DFT-LDA run on CaOsN3 (space group Cmcm) finished: electronic DOS in a window of about ±0.2 eV centered on the Fermi energy = 0.435 states/eV per atom
DFT-LDA run on Fe2Co2In (space group R-3m) finished: electronic DOS in a window of about ±0.2 eV centered on the Fermi energy = 0.650 states/eV per atom, DOS spin polarization near EF = -33.96 %, GH = 69.95 GPa, Young's modulus (Voigt–Reuss–Hill average) = 188.1 GPa, single-crystal elastic constant C11 = 348.5 GPa, single-crystal elastic constant C12 = 147.8 GPa
DFT (r2SCAN) run on BaPd₂Zn (space group Pmmn) (remark: doubtful) finished: electronic DOS in a window of about ±0.2 eV centered on the Fermi energy = 0.388 states/eV per atom
WC run on Ta₃Ru₃Pd₂ (space group Pmmm), -0.75% biaxial strain parallel to (100) finished: electronic DOS in a window of about ±0.2 eV centered on the Fermi energy = 0.743 states/eV per atom
MS2 run on ScIr₂Al (space group Fm-3m), constrained to the ScIr₂Cd lattice finished: electronic DOS in a window of about ±0.2 eV centered on the Fermi energy = 0.106 states/eV per atom
DFT (PBEsol) run on CoNi₄ (space group I4/m), shear strain of +4.5% between the [110] and [001] directions finished: electronic DOS in a window of about ±0.2 eV centered on the Fermi energy = 1.322 states/eV per atom, DOS spin polarization near EF = -74.77 %, largest atomic spin magnetic moment = 1.707 Bohr magnetons, strain energy Es = 10.45 meV atom⁻¹, tangential stress = 7.187 GPa
WC run on Hf2Zr2CN3 (space group P3m1) finished: electronic DOS in a window of about ±0.2 eV centered on the Fermi energy = 0.263 states/eV per atom
DFT (PBEsol) run on FeCo₄In₅ (space group P4/mmm) finished: electronic DOS in a window of about ±0.2 eV centered on the Fermi energy = 0.835 states/eV per atom, DOS spin polarization near EF = -12.42 %, largest atomic spin magnetic moment = 2.231 Bohr magnetons